We ran SevenNet-l3i5 (machine-learned potential) on RuCu₄Au₄ (I4/mmm) (remark: doubtful: it relaxed to a cell whose proportions differ from the given one's by over 8%) and found that its bulk modulus is 140 GPa.

When Nb₈Cu (I4/mmm) is calculated with r2SCAN, the bulk modulus is 175 GPa.

When La₂AlTe (R3̄m) is calculated with r2SCAN, the bulk modulus is 49 GPa.

When AgCu2BiSe4 (I-42m) is calculated with r2SCAN, the bulk modulus is 59 GPa.

When WNb₆ (C2/m) is calculated with PET-OMAD-S (machine-learned potential), the bulk modulus is 163 GPa.

We ran LDA on Nb₂MoIr (Fm3̄m) and found that its bulk modulus is 268 GPa.

When Fe5Pt4Ni (Pmmm) is calculated with MACE-MPA-0 (machine-learned potential), the bulk modulus is 195 GPa.

We ran r2SCAN on VAu2 (P6/mmm) (remark: not the ground state; doubtful) and found that its bulk modulus is 186 GPa.